Computed values

According to r2SCAN ΔSCF, an O atom (of a hydroxyl; neighbours Zn at 2.02 Å (which has 5 O), In at 2.33 Å (5 O), In at 2.33 Å (5 O); H at 0.991 Å; 0.99 Å from the defect) at interstitial H (charge -1; as a hydroxyl; nearest metals Zn at 2.5 Å, In at 2.7 Å, In at 2.8 Å, In at 3.0 Å and Zn at 3.1 Å) in non-crystalline In–Ga–Zn oxide with [In]:[Ga]:[Zn] = 2:1:2 (remark: a learned potential made the glass; metals trap two of the electrons, and in HSE06 such forms are almost never as stable as charge +1; includes a lasting rearrangement of the glass; without the cell's charged background, about 0.2 eV higher per unit of positive charge) has a core-level O 1s binding-energy shift (relative to its element's mean in the defect-free film) of 0.59 eV. According to r2SCAN ΔSCF, a random atom in a-InZnO (In:Zn = 1:5) (no defects) (remark: not checked against measurements; a learned potential made the glass) has a core-level O 1s binding-energy shift (relative to its element's mean in the defect-free film, mean over 48 sites) of -0.09 eV, a core-level O 1s binding-energy shift (relative to its element's mean in the defect-free film, lowest of 48 sites) of -0.64 eV, a core-level O 1s binding-energy shift (relative to its element's mean in the defect-free film, highest of 48 sites) of 0.65 eV, a scatter (1σ) of the core-level O 1s binding-energy shift (over 48 sites) of 0.29 eV, a core-level O 1s binding-energy shift (relative to its element's mean in the defect-free film, mean over the 6 sites where it's bonded to 2 In and 2 Zn) of -0.20 eV and a core-level O 1s binding-energy shift (relative to its element's mean in the defect-free film, mean over the 4 sites where it's bonded to 1 In and 2 Zn) of -0.40 eV. According to HSE06 ΔSCF, an O atom (bonded to 2 Al at 1.72 to 1.76 Å with an angle of 139°; 5.2 Å from the defect's centre; 5.5 Å into the amorphous Al2O3 from the interface) at an O vacancy (charge 0; 3.0 Å into the amorphous Al2O3 from the interface) in a stack of amorphous Al₂O₃ with an amorphous ZrO₂ overlayer (remark: atoms' shifts narrowly missed their lab check; one small model of the interface; includes this model's interface dipole) has a core-level O 1s binding-energy shift (relative to the mean line inside the amorphous ZrO2 without the defect) of 0.28 eV. According to HSE06 ΔSCF on r2SCAN+rVV10 geometries, an O atom (bonded to C; one of 4 alike) of intact adsorbed Mo(CO)6 on F-terminated monoclinic HfO₂(001) (7.6 bridging F/nm²) (surface coverage 0.95 nm⁻²) (remark: not checked against measurements; one of several forms of this termination; the surface is metastable, as it has a lower form) has a core-level O 1s binding-energy shift (relative to O bonded to C in gaseous hexacarbonylmolybdenum) of 0.14 eV. According to HSE06 ΔSCF on r2SCAN+rVV10 geometries, an O atom (in CH3O; bonded to C, and to Si of the surface) of reacted HCHO (turned into CH3O (with H from the slab, on Si)) on Si₀.₅Ge₀.₅(100)-(2×1) with the dangling bond of every dimer atom saturated by one H (surface coverage 0.82 nm⁻²) (remark: not checked against measurements; one random arrangement of the alloy; other products may be lower) has a core-level O 1s binding-energy shift (relative to O bonded to C in gaseous HCHO) of -3.09 eV. According to r2SCAN ΔSCF, an O atom (neighbours Zn at 1.94 Å (which has 4 O), Ga at 1.98 Å (5 O), Zn at 2.08 Å (4 O), Ga at 2.15 Å (5 O); 2.52 Å from the defect) at an O vacancy (charge +2; the missing O was bonded to 1 In and 2 Zn; nearest metals Zn at 2.0 Å, In at 2.0 Å, Zn at 2.1 Å, Ga at 3.5 Å and In at 3.7 Å) in non-crystalline In–Ga–Zn oxide with [In]:[Ga]:[Zn] = 1:2:1 (remark: not checked against measurements; a learned potential made the glass; includes a lasting rearrangement of the glass; without the cell's charged background, about 0.2 eV higher per unit of positive charge) has a core-level O 1s binding-energy shift (relative to its element's mean in the defect-free film) of 0.36 eV. According to r2SCAN ΔSCF on HSE06 geometries, an O atom (bonded to 3 Al at 1.72 to 2.02 Å; 2.4 Å from the defect's centre; 2.3 Å into the amorphous Al2O3 from the interface) at an O vacancy (charge 0; 3.8 Å into the amorphous Al2O3 from the interface) in a stack of Al₂O₃/Si(001) interface (remark: atoms' shifts narrowly missed their lab check; one small model of the interface; includes a wider rearrangement of the stack) has a core-level O 1s binding-energy shift (relative to the same atom without the defect) of -0.90 eV. At the LAK ΔSCF on r2SCAN geometries level, an O atom (neighbours Zn at 1.93 Å (which has 4 O), Zn at 1.97 Å (4 O), In at 2.11 Å (6 O), Zn at 2.11 Å (4 O)) in amorphous In-Zn oxide (In:Zn = 1:1) (defect-free, quenched sample 5) (remark: not checked against measurements; a learned potential made the glass) shows a core-level O 1s binding-energy shift (relative to its element's mean in the defect-free film) of 0.08 eV. At the HSE06 ΔSCF level, an O atom (bonded to 2 Si at 1.60 to 1.62 Å with an angle of 146°; 3.3 Å from the defect's centre; 4.3 Å into the amorphous SiO2 from the other interface) at interstitial H (charge -1; 5.1 Å into the amorphous SiO2 from the interface) in a stack of compressively strained SiO₂/Si(001) (1.5% biaxial) (remark: atoms' shifts narrowly missed their lab check; one small model of the interface) shows a core-level O 1s binding-energy shift (relative to the same atom without the defect) of -0.85 eV. At the HSE06 ΔSCF on r2SCAN geometries level, an O atom (neighbours Ga at 1.80 Å (which has 4 O), Ga at 1.98 Å (5 O), In at 2.29 Å (6 O); 2.59 Å from the defect) at an O vacancy holding one H (charge +1; as H on metal; the missing O was bonded to 1 In and 3 Ga; nearest metals Ga at 1.9 Å, Ga at 1.9 Å, Ga at 2.4 Å, In at 2.7 Å and Ga at 3.2 Å) in a-InGaO (In:Ga = 1:2) (remark: not checked against measurements; a learned potential made the glass; without the cell's charged background, about 0.2 eV higher per unit of positive charge) shows a core-level O 1s binding-energy shift (relative to its element's mean in the defect-free film) of 0.12 eV. At the r2SCAN ΔSCF on r2SCAN+rVV10 geometries level, an O atom (in C4H10O2P; bonded to P, and to W of the surface; accepting an H bond from O) of reacted BuPO3H2 (split into C4H10O2P (on W) and OH (on W)) on clean (110) surface of tungsten (surface coverage 0.67 nm⁻²) (remark: not checked against measurements; other products may be lower) shows a core-level O 1s binding-energy shift (relative to O bonded to P in gaseous BuPO3H2, after adding the adsorbate-free surface's work function) of -0.87 eV, an initial-state part of the O 1s shift (relative to O bonded to P in gaseous BuPO3H2, after adding the adsorbate-free surface's work function) of 2.40 eV and a final-state (screening) part of the O 1s shift (relative to O bonded to P in gaseous BuPO3H2, after adding the adsorbate-free surface's work function) of -3.27 eV. According to HSE06 ΔSCF on r2SCAN geometries, an O atom (neighbours Ga at 1.91 Å (which has 3 O), Zn at 1.94 Å (4 O), Zn at 2.00 Å (4 O), Zn at 2.00 Å (3 O); 2.5 Å from the defect) at an O vacancy holding one H (charge +1; as H on metal; the missing O was bonded to 1 Ga and 3 Zn; nearest metals Ga at 1.7 Å, Zn at 2.2 Å, Zn at 2.3 Å, Zn at 2.6 Å and Zn at 3.4 Å) in a-GaZnO (Ga:Zn = 1:2) (remark: not checked against measurements; a learned potential made the glass; without the cell's charged background, about 0.2 eV higher per unit of positive charge) has a core-level O 1s binding-energy shift (relative to its element's mean in the defect-free film) of 0.25 eV. According to HSE06 ΔSCF, an O atom (bonded to 2 Hf at 1.92 to 1.93 Å with an angle of 135°; 1.2 Å from the defect's centre; 2.5 Å into the amorphous HfSiO4 from the interface) at an O vacancy (charge 0; 2.8 Å into the amorphous HfSiO4 from the interface) in a stack of HfSiO₄/Si(001) interface (remark: atoms' shifts narrowly missed their lab check; one small model of the interface; includes a wider rearrangement of the stack; atoms move off their sites) has a core-level O 1s binding-energy shift (relative to the same atom without the defect) of -0.83 eV. According to PBEsol ΔSCF on r2SCAN geometries, a defect pair of an O vacancy and Al incorporated on the La sublattice (VO–AlLa) in hexagonal La₂O₃ (charge +2, on the O site with 6 La at 2.73 Å and the O site with 4 La at 2.37 to 2.45 Å, atom: O with 1 Al at 1.81 Å and 3 La at 2.38 to 2.43 Å, 1.8 Å from the defect) (remark: such values missed their lab check) has a core-level O 1s binding-energy shift (relative to the same site in the perfect crystal) of 0.77 eV and a core-level O 1s binding-energy shift (relative to the mean over O's sites in the perfect crystal) of 0.90 eV. At the r2SCAN ΔSCF level, Ta on Zr's site next to a vacancy of O in monoclinic ZrO2 (P21/c) (charge -3, on the O site with 3 Zr at 2.05 to 2.16 Å, atom: O with 3 Zr at 2.07 to 2.29 Å and 1 Ta at 2.15 Å, 2.1 Å from the defect) (remark: such values missed their lab check) shows a core-level O 1s binding-energy shift (relative to the same site in the perfect crystal) of -0.69 eV, a core-level O 1s binding-energy shift (relative to the mean over O's sites in the perfect crystal) of -0.46 eV, an initial-state part of the O 1s shift (relative to the same site in the perfect crystal) of -0.50 eV and a final-state (screening) part of the O 1s shift (relative to the same site in the perfect crystal) of -0.19 eV. At the PBEsol ΔSCF on r2SCAN+rVV10 geometries level, an O atom (bonded to C, and to 3 Cu of the surface) of intact adsorbed OCH3 on clean (111) surface of copper (surface coverage 1.14 nm⁻²) (remark: not checked against measurements) shows a core-level O 1s binding-energy shift (relative to O bonded to 2 H in gaseous H2O, after adding the adsorbate-free surface's work function) of -3.84 eV. According to LAK ΔSCF on r2SCAN geometries, an O atom (neighbours Ga at 1.83 Å (which has 4 O), Ga at 1.89 Å (4 O), Zn at 2.18 Å (5 O), In at 2.50 Å (6 O); 3.86 Å from the defect) at an O vacancy (charge +2; the missing O was bonded to 3 Ga; nearest metals Ga at 1.9 Å, Ga at 2.1 Å, Ga at 2.4 Å, Ga at 3.3 Å and Ga at 3.3 Å) in non-crystalline In–Ga–Zn oxide with [In]:[Ga]:[Zn] = 1:3:2 (remark: not checked against measurements; a learned potential made the glass; includes a lasting rearrangement of the glass; without the cell's charged background, about 0.2 eV higher per unit of positive charge) has a core-level O 1s binding-energy shift (relative to its element's mean in the defect-free film) of 0.80 eV. According to r2SCAN ΔSCF on HSE06 geometries, an O atom (bonded to 3 Al at 1.79 to 1.89 Å; 2.8 Å from the defect's centre; 2.6 Å into the amorphous Al2O3 from the interface) at an O vacancy (charge 0; 0.8 Å into the amorphous Al2O3 from the interface) in a stack of Al2O3 on cation-terminated In0.5Ga0.5As(001) (remark: atoms' shifts narrowly missed their lab check; one small model of the interface; the alloy is an ordered stand-in; atoms move off their sites) has a core-level O 1s binding-energy shift (relative to the same atom without the defect) of 0.10 eV. According to r2SCAN ΔSCF, an O atom (neighbours Zn at 2.00 Å (which has 3 O), Zn at 2.02 Å (4 O), In at 2.11 Å (4 O), In at 2.31 Å (6 O); 2.66 Å from the defect) at an O vacancy (charge 0; the missing O was bonded to 2 In and 2 Zn; nearest metals In at 1.8 Å, Zn at 1.8 Å, Zn at 2.5 Å, In at 2.7 Å and Zn at 3.1 Å) in a-InZnO (In:Zn = 1:2) (remark: not checked against measurements; a learned potential made the glass) has a core-level O 1s binding-energy shift (relative to its element's mean in the defect-free film) of 0.42 eV. According to r2SCAN ΔSCF, an O atom (of a hydroxyl; neighbours Zn at 2.01 Å (which has 4 O), Zn at 2.01 Å (4 O), Zn at 2.04 Å (4 O); H at 0.977 Å; 0.98 Å from the defect) at interstitial H (charge +1; as a hydroxyl; nearest metals Zn at 2.4 Å, Zn at 2.5 Å, Zn at 2.6 Å, Zn at 2.6 Å and Ga at 2.8 Å) in a-GaZnO (Ga:Zn = 1:5) (remark: a learned potential made the glass; without the cell's charged background, about 0.2 eV higher per unit of positive charge) has a core-level O 1s binding-energy shift (relative to its element's mean in the defect-free film) of 1.56 eV. At the HSE06 ΔSCF on r2SCAN geometries level, an O atom (neighbours In at 2.07 Å (which has 6 O), In at 2.16 Å (6 O), In at 2.18 Å (6 O); 2.43 Å from the defect) at an O vacancy holding one H (charge -1; as H on metal; the missing O was bonded to 2 In and 1 Ga; nearest metals Ga at 1.7 Å, In at 1.8 Å, In at 2.2 Å, Ga at 3.1 Å and Ga at 3.4 Å) in non-crystalline In–Ga–Zn oxide with [In]:[Ga]:[Zn] = 3:2:1 (remark: not checked against measurements; a learned potential made the glass; it may ionize in a larger cell; metals trap two of the electrons, and in HSE06 such forms are almost never as stable as charge +1; without the cell's charged background, about 0.2 eV higher per unit of positive charge) shows a core-level O 1s binding-energy shift (relative to its element's mean in the defect-free film) of -0.92 eV. According to HSE06 ΔSCF on r2SCAN geometries, an O atom (neighbours Ga at 1.92 Å (which has 4 O), Ga at 2.15 Å (5 O), In at 2.17 Å (5 O), In at 2.26 Å (6 O)) in amorphous In-Ga-Zn oxide (In:Ga:Zn = 2:3:1) (defect-free, quenched sample 7) (remark: not checked against measurements; a learned potential made the glass) has a core-level O 1s binding-energy shift (relative to its element's mean in the defect-free film) of 0.44 eV. At the r2SCAN ΔSCF level, an O atom (of a hydroxyl; neighbours Zn at 2.02 Å (which has 5 O), In at 2.17 Å (6 O), Zn at 2.18 Å (5 O); H at 0.981 Å; 0.98 Å from the defect) at interstitial H (charge +1; as a hydroxyl; nearest metals Zn at 2.4 Å, Ga at 2.4 Å, In at 2.4 Å, Zn at 2.6 Å and In at 2.7 Å) in amorphous In-Ga-Zn oxide (In:Ga:Zn = 2:1:3) (remark: a learned potential made the glass; includes a lasting rearrangement of the glass; without the cell's charged background, about 0.2 eV higher per unit of positive charge) shows a core-level O 1s binding-energy shift (relative to its element's mean in the defect-free film) of 1.34 eV. According to r2SCAN ΔSCF on HSE06 geometries, an O atom (bonded to 1 Si at 1.80 Å and 2 Hf at 2.03 to 2.12 Å; 3.4 Å from the defect's centre; at the interface) at an O vacancy (charge -2; 3.4 Å into the monoclinic HfO2 from the interface) in a stack of m-phase HfO₂(001) on an amorphous SiO₂ layer (remark: atoms' shifts narrowly missed their lab check; one small model of the interface) has a core-level O 1s binding-energy shift (relative to the same atom without the defect) of -0.05 eV.